{"compound": "amorphous In-Ga mixed oxide with a molar In-to-Ga ratio of 1:5", "system": "O atom (bonded to 2 In and 1 Ga; 2.81 Å from the defect) at an O vacancy holding one H (charge -1; as H on metal; the missing O was bonded to 3 Ga; nearest metals Ga at 2.0 Å, Ga at 2.2 Å, Ga at 2.2 Å, Ga at 3.4 Å and In at 3.5 Å)", "method": "HSE06 on r2SCAN geometries", "remark": "such values missed their lab check; a learned potential made the glass; it may ionize in a larger cell; metals trap two of the electrons, and in HSE06 such forms are almost never as stable as charge +1", "¹⁷O NMR quadrupolar coupling parameter C_Q [MHz]": 5.56}
{"compound": "H interstitial in amorphous Sn-Zn-O (Sn:Zn = 1:1)", "system": "averaged over sites", "method": "DD-PBE0 + transition-state theory with r2SCAN prefactors", "remark": "a learned potential made the glass; not checked against measurements; in r2SCAN it would probably ionise first at some sites", "log10 of the hop rate (s⁻¹) for the lowest-barrier H jump between metal atoms, charge state -1, 100 °C": 0.2, "log10 of the hop rate (s⁻¹) for the lowest-barrier H jump between metal atoms, charge state -1, 250 °C": 3.9, "log10 of the hop rate (s⁻¹) for the lowest-barrier H jump between metal atoms, charge state -1, 400 °C": 5.9}
{"compound": "solid Bi(C3HF6O)3(py)2 (C3HF6O has SMILES [O-]C(C(F)(F)F)C(F)(F)F)", "system": "crystal of discrete molecules, P32, 3 f.u. per primitive cell", "method": "r2SCAN-D4//rev-vdW-DF2", "remark": "the same calculation in rev-vdW-DF2 missed its lab check on differences between like compounds; melting and decomposition are ignored; this method overstates metal-organics' vapor pressures, on average over tenfold; a very soft mode may overstate the entropy and pressure", "log10 vapour pressure (Pa) at 25 °C": -5.7, "log10 vapour pressure (Pa) at 125 °C": 0.9, "log10 vapour pressure (Pa) at 175 °C": 3.0, "log10 vapour pressure (Pa) at 225 °C": 4.7, "sublimation temperature at 1 Torr vapor pressure [K]": 426}
{"compound": "O on C's site with added H near the interface of nitrided SiO2 on the polar faces of 4H-SiC", "system": "depth 0.9 Å into 4H-SiC measured from interface 1, the (0001) Si face of 4H-SiC facing nitrided SiO2", "method": "r²SCAN", "remark": "one site in one model; not checked against measurements", "passivation reaction energy E_r w.r.t. H2 molecules, with the Fermi energy at the centre of the 4H-SiC band gap (negative values exothermic) [eV]": -0.29}
{"compound": "gaseous BH(NHMe)2", "system": "name: bis(methylamino)borane", "method": "G0W0@ωB97X-D3(BJ)//ωB97X-D3(BJ)", "vertical ionization energy from occupied level 7 (counted from the HOMO, degenerate levels as one) [eV]": 14.9, "vertical ionization energy from occupied level 8 (counted from the HOMO, degenerate levels as one) [eV]": 15.6, "vertical ionization energy from occupied level 9 (counted from the HOMO, degenerate levels as one) [eV]": 17.0, "vertical ionization energy from occupied level 10 (counted from the HOMO, degenerate levels as one) [eV]": 17.8}
{"compound": "Fe5/Ti(0001)", "system": "before reaction with the surface", "method": "GGA-PBEsol", "remark": "the same calculation in r2SCAN+rVV10 missed its lab check; includes a change of the slab's own moment; a larger cell may hold a lower, longer shape; the program warned about an electronic state; the slab's magnetism may be an artefact; its magnetic state differs between methods", "relative energy of the upright or heaped isomer with respect to the flat-lying isomer [eV]": 1.76}
{"compound": "AlH3(N(CH3)3) adsorbed on Al-terminated θ-CuAl2(001) precovered with 2.2 hfac per nm²", "system": "1.83 nm² cell, hfac: hexafluoroacetylacetonate", "method": "optB88-vdW//rev-vdW-DF2", "remark": "the same calculation in rev-vdW-DF2 missed its lab check on clean surfaces; the surface itself rearranges; the layer rearranges into a lower form than its reference; the layer has a lower arrangement that the search missed; the search may have missed a lower arrangement of the layer; the clean surface's cell may differ in width", "change in E_ads with respect to the pristine surface (positive = less strongly bound) [eV]": -0.45}
{"compound": "interstitially incorporated Sc in amorphous Si2N2O", "system": "charge state +1, averaged over cells", "method": "r2SCAN+rVV10 on r2SCAN geometries", "remark": "not checked against measurements; a learned potential made the glass; a lower path may be missing; the guest binds to a flaw of the glass in some cells; the glass settles at the lowest site, which raises the barrier", "diffusion barrier for 10 Å of travel starting at the global-minimum site [eV]": 3.94}
{"compound": "heavily doped GaSb (F-43m) with 1.56% substitution of Sb by S ([S] = 2.7×10²⁰ cm⁻³)", "system": "periodically repeated neutral impurity, at the pure host's r2SCAN+rVV10 lattice constants, SOC not included", "method": "r²SCAN", "remark": "not checked against measurements", "Fermi level relative to the conduction band minimum in the rigid-band model of the undoped host with the same number of electrons [eV]": 0.424, "density of states at the Fermi energy for a rigid-band model of the pristine host with equal electron density [per eV per cm³]": 1.9e+21}
{"compound": "gallium(III) phosphide", "system": "Sb substituting for Ga (Sb_Ga), μ_tot(q = +2) = 0 μB, μ_tot(q = +1) = 1 μB", "method": "r²SCAN", "remark": "such values missed their lab check", "lattice relaxation energy in charge state +2, starting from the relaxed structure of charge state +1 [eV]": 0.25, "Huang–Rhys factor in charge state +2, starting from the geometry of charge state +1": 8.9, "effective phonon frequency ħΩ for charge state +2 in the +2/+1 configuration coordinate diagram [meV]": 27, "lattice relaxation energy in charge state +1, starting from the relaxed structure of charge state +2 [eV]": 0.25, "Huang–Rhys factor in charge state +1, starting from the geometry of charge state +2": 9.1, "effective phonon frequency ħΩ for charge state +1 in the +2/+1 configuration coordinate diagram [meV]": 26}
{"compound": "otherwise clean InP(110)", "system": "reaction Al(CH3)2* → AlCH3* + CH3* (decomposition of an adsorbed fragment; the group's CH3 moves to a surface In atom that is bonded to its site, and its Al atom bonds to a surface P atom that is two bonds from its site) at two bonded surface atoms (In-CH3 and P-Al(CH3)2), 1.47 nm² cell", "method": "transition-state theory on RPBE//r2SCAN+rVV10", "remark": "r2SCAN+rVV10 missed its lab check on barriers; the surface rearranged as it relaxed", "log10 of the rate constant in s⁻¹ from the start of the path at 400 °C": 7.6, "log10 of the rate constant in s⁻¹ from the start of the path at 550 °C": 8.6, "log10 of the rate constant in s⁻¹ from the start of the path at 700 °C": 9.2}
{"compound": "tetragonal rutile stannic oxide", "system": "defect pair of F substituting for O and Zn substituting for Sn (F_O–Zn_Sn), charge 0, spin 1/2, about Cs symmetry, nucleus: O with 2 Sn at 2.14 to 2.16 Å and 1 Zn at 2.30 Å, with the most spin", "method": "HSE", "¹⁷O Fermi contact term [MHz]": -51.2, "anisotropic ¹⁷O hyperfine coupling constant b (A∥ = a + 2b) [MHz]": -134, "¹⁷O quadrupole coupling constant [MHz]": -14.0, "η_EFG": 0.39, "Voronoi spin population of the atom [electrons]": 0.922, "atomic s spin population ρ_s (PAW sphere) [electrons]": 0.013}
{"compound": "clean (001) surface of monoclinic HfO2", "system": "ordered monolayer of the thiol C6H5F9S (R-SH → RS* + H*, R = 1H,1H,2H,2H-perfluorohexyl, H* on a surface anion), grafting density 2.53 molecules/nm², 2 per simulation cell", "method": "rev-vdW-DF2", "remark": "this kind of calculation missed its lab check", "height of the monolayer's topmost atom above that of the uncoated surface, excluding hydrogen atoms [Å]": 6.8}
{"compound": "the aqueous cleavage of the Si-O bond of Si(OH)2-O in the ring Si(OH)2O(SiH2O)3 (a cluster model of SiO2) by OH⁻ with N(CH3)4⁺", "system": "3 further explicit waters, etchant at 1 mol/L, its parts already together, associative path", "method": "B3LYP-D4/C-PCM", "remark": "this method missed its lab check", "Gibbs free energy increase at 25 °C between the two points that define the ωB97M-V barrier [kJ mol⁻¹]": 67.6}
{"compound": "nickel monoaluminide", "space_group": "Pm-3m, #221", "system": "randomly placed Mo atoms on Ni sites, 11.8 defects per 100 lattice sites, i.e. 24% of the Ni sublattice", "method": "GGA-PBEsol", "DOS at E_F [states/(eV atom)]": 0.48}
{"compound": "the reaction AlH(CH3)2* → AlH(CH3)* + CH3* on Al-terminated RuAl(100) precovered with 2.5 acac per nm²", "system": "1.61 nm² cell, acac: acetylacetonate", "method": "r2SCAN+rVV10//rev-vdW-DF2", "remark": "the same calculation in rev-vdW-DF2 missed its lab check on clean surfaces' barriers; the layer rearranges into a higher form than its reference, and a lower one may exist", "activation energy from the adsorbed reactant [eV]": 1.31, "reverse activation barrier from the separately adsorbed products [eV]": 1.97, "E_TS relative to the gas-phase reactant [eV]": -0.64}
{"compound": "α-cristobalite SiO2(101) with 4.9 Q³ silanols/nm²", "system": "surface O atom (bonded to Si, and to Al of the adsorbate; 0.3 Å below the adsorbate-free surface's top heavy atom) beside the adsorbed product of the step O-AlEt2* + O3 → O-AlEt(OOOEt)* (earlier: AlEt3 monomer binds at O-H and loses Et as C2H6), at a coverage of 0.61/nm²", "method": "HSE06 ΔSCF on r2SCAN+rVV10 geometries", "remark": "its lab check passed, but had no case like this; the product may have lower forms", "O 1s binding energy (referenced to the vacuum level of the adsorbate-free surface, calibrated to one measured line) [eV]": 536.67, "binding energy offset of the oxygen 1s photoemission peak from the substrate's own peak [eV]": -1.28}
{"compound": "amorphous InGaZnO4 with an areal OH density of 6.9 groups/nm²", "system": "reaction O-H* + O-Hf(NMe2)3* → (O)2Hf(NMe2)2* + HNMe2 (later ligand exchange; following O-H* + Hf(NMe2)4 → O-Hf(NMe2)3* + HNMe2; the grafted Hf is bonded to one O and one OH of the surface), surface supercell of 1.16 nm²", "method": "RPBE//r2SCAN+rVV10", "remark": "r2SCAN+rVV10 missed its lab check on barriers; a lower path may exist; may be largely strain; one patch of a glass that a learned potential made; other bonds change too", "reverse activation energy, taken as the largest rise from a minimum to a saddle point [eV]": 0.97}
{"compound": "gallium antimonide", "space_group": "F-43m, #216", "system": "interstitial Cu at the Sb core of the 90° Shockley partial, Burgers vector 1/6⟨112⟩, line along ⟨110⟩, glide plane (111), core structure: glide set, with the double-period reconstruction, one defect per 17.3 Å of line", "method": "dielectric-dependent r2SCAN hybrid on r2SCAN geometries", "remark": "the same calculation in r2SCAN missed its lab check in Si; the core shifts or is rebuilt, so it depends on the defects' spacing; includes the potential of a charged line, which depends on the cell; an electronic state is unsure", "defect–dislocation interaction energy at E_F = E_g/2 above the VBM, attraction counted as positive, charge -3 at the core and +1 in bulk [eV]": 1.11}
{"compound": "gaseous Nb(NtBu)(OH)", "system": "name: (tert-butylimido)(hydroxo)niobium", "method": "binary-encounter-Bethe (BEB) theory on Hartree-Fock orbitals with an ωB97M-V threshold", "remark": "not checked against measurements; a ground state's spin is unsure", "8 eV total electron ionisation (EI) cross-section [Å²]": 0.303}
{"compound": "gaseous ZnCp2", "system": "name: bis(cyclopentadienyl)zinc", "method": "G0W0@ωB97X-D3(BJ)//ωB97X-D3(BJ)", "remark": "not checked against measurements", "vertical ionization energy from occupied level 2 (counted from the HOMO, degenerate levels as one) [eV]": 8.4, "vertical ionization energy from occupied level 3 (counted from the HOMO, degenerate levels as one) [eV]": 9.0, "vertical ionization energy from occupied level 4 (counted from the HOMO, degenerate levels as one) [eV]": 12.4, "vertical ionization energy from occupied level 5 (counted from the HOMO, degenerate levels as one) [eV]": 12.4, "vertical ionization energy from occupied level 6 (counted from the HOMO, degenerate levels as one) [eV]": 13.2, "vertical ionization energy from occupied level 7 (counted from the HOMO, degenerate levels as one) [eV]": 13.8}
{"compound": "polar o-ZrO2 co-doped with cation-site La (6.25%) and anion-site H (3.12%)", "system": "no applied stress, Zr30La2O62H2 quasirandom supercell (one configuration), homogeneous reversal via polar-spacer layer interchange", "method": "r²SCAN", "remark": "the same calculation in r2SCAN+rVV10 missed its lab check; real films switch at far lower fields", "intrinsic coercive field from the maximum slope of the switching path, forward [MV/cm]": 9.8, "intrinsic E_c from the steepest slope of the path (backward) [MV/cm]": 6.6}
{"compound": "bare TiN(100) surface", "system": "C atom (bonded to H, 2 C and Ru; one of 5 alike) of intact adsorbed RuCpEt(CO)2, at a coverage of 0.86/nm²", "method": "RPBE ΔSCF on r2SCAN+rVV10 geometries", "remark": "not checked against measurements; the hole is probably overscreened in this small cell; a charge-transfer final state, so the main line may lie higher", "core-level C 1s binding-energy shift (relative to C bonded to H, 2 C and Ru in gaseous RuCpEt(CO)2, after adding the adsorbate-free surface's work function) [eV]": -2.51}
{"compound": "bare Si(100) p(2x2) slab with tilted dimers", "system": "one impact of a neutral 12 eV H atom, perpendicular impact, aimed 1.79 Å laterally from a surface Si at the very top and 0.84 Å from a deeper Si 1.4 Å beneath the top, 0 K slab, at the instant of greatest force on the projectile", "method": "RPBE on r2SCAN geometries", "remark": "not checked against measurements; one trajectory, not a mean", "PE vs. resting slab + distant projectile [eV]": 2.56}
{"compound": "gaseous BMe2(NiPr2)", "system": "name: (diisopropylamino)dimethylborane", "method": "ωB97M-V//ωB97X-D3(BJ)", "vertical IE [eV]": 8.61}
{"compound": "SiH4 adsorbed on Ir(211) precovered with 1.6 hfac per nm²", "system": "1.82 nm² cell, hfac: hexafluoroacetylacetonate", "method": "optB88-vdW//rev-vdW-DF2", "remark": "the same calculation in rev-vdW-DF2 missed its lab check on clean surfaces; it may split as it lands", "surface binding energy of the adsorbate, E_b (negative if bound) [eV]": -0.34}
{"compound": "alpha-Al2O3", "space_group": "R-3c", "system": "Ge on Al's site next to Si on Al's site, charge +1, spin 1/2, about C1 symmetry, nucleus: O with 3 Al at 1.85 to 1.95 Å and 1 Ge at 2.14 Å, 2.14 Å from the atom with the most spin", "method": "HSE", "remark": "this charge is never the stable one", "site-projected net spin of p character (PAW sphere) [electrons]": 0.054}
{"compound": "amorphous In-Ga mixed oxide with a molar In-to-Ga ratio of 3:1", "system": "In atom (bonded to 5 O at 2.05 to 2.26 Å), defect-free quenched configuration #8", "method": "HSE06 on r2SCAN geometries", "remark": "such values missed their lab check, which had only other elements; a learned potential made the glass", "¹¹⁵In quadrupolar coupling constant C_Q [MHz]": -121}
{"compound": "3C-SiC", "space_group": "F-43m", "system": "C on Si's site next to C on Si's site, 3C polytype, charge +2, Cs symmetry, local vibrational mode: the highest of 6, mainly a stretch of C-C", "method": "r²SCAN", "remark": "the structure may be metastable in r2SCAN", "squared mass-weighted eigenvector weight on the defect's C having the shorter C-C nearest-neighbor distance": 0.53, "E_kin(atom)/E_kin(mode) for one C at 1.48 Å from the defect C": 0.42, "angle of the motion from a ⟨111⟩ direction for the defect's C with the shorter distance to its nearest C [°]": 26}
{"compound": "amorphous Ga-Zn oxide (Ga:Zn = 1:2)", "system": "Zn atom (bonded to 4 O; 2.44 Å from the defect) at interstitial H (charge -1; as a hydroxyl; nearest metals Ga at 2.3 Å, Zn at 2.4 Å, Zn at 2.6 Å, Zn at 2.7 Å and Zn at 3.0 Å)", "method": "r²SCAN", "remark": "such values missed their lab check; a learned potential made the glass; metals trap two of the electrons, and in HSE06 such forms are almost never as stable as charge +1; includes a lasting rearrangement of the glass", "C_Q(⁶⁷Zn) [MHz]": -23.6, "quadrupolar asymmetry": 0.53}
{"compound": "non-crystalline In–Ga–Zn oxide with [In]:[Ga]:[Zn] = 5:1:6", "system": "Zn atom (bonded to 4 O at 2.00 to 2.07 Å), defect-free quenched configuration #5", "method": "r²SCAN", "remark": "such values missed their lab check; a learned potential made the glass", "C_Q(⁶⁷Zn) [MHz]": 31.7, "quadrupolar asymmetry": 0.09}
{"compound": "adsorbate-free Pt (111) facet", "system": "Zn atom (bonded to 3 Pt of the surface) of the adsorbed product of the step ZnEt* → Zn* + Et* (earlier: ZnEt2 dissociates at its bond to Et), at a coverage of 0.94/nm²", "method": "RPBE ΔSCF on r2SCAN+rVV10 geometries", "remark": "not checked against measurements; the program warned about the relaxation's electronic state; the product may have lower forms", "work-function-corrected Zn 2p3/2 core-level shift relative to Zn bonded to 2 C in gaseous ZnEt2 (adsorbate-free surface Φ added) [eV]": -1.83}